DFT results

GeSi7 (Amm2), +1% biaxial strain in the (100) plane; LDA; theoretical bandgap energy: 0.37 eV
cubic BaTiO3 (Pm-3m), +2% biaxial strain in the (001) plane; HSE03; theoretical bandgap energy: 2.68 eV [experiment: unstrained BaTiO3 (Pm-3m): band gap = 3.41 eV (thermal gap from high-temperature equilibrium conductivity (above 600 C), conductivity minimum vs PO2)]
CrFePt2 (Pmmm); PBEsol; theoretical bandgap energy: 0.00 eV
ordered W0.5Mo0.5Si2 (Cmmm), +3% equibiaxial strain in (100); PBE; theoretical bandgap energy: 0.00 eV
GeBi2Sb2Te7 (P-3m1); rVV10; theoretical bandgap energy: 0.27 eV
Mg4GaSb (R-3m); LAK; theoretical bandgap energy: 0.00 eV
anti-CdI2-type Ti2O (P-3m1), +0.5% biaxial strain in the (0001) plane; GFN1-xTB (tight binding); theoretical bandgap energy: 0.00 eV
ordered Ta0.5Nb0.5Sb (Imm2); HSE06; theoretical bandgap energy: 0.00 eV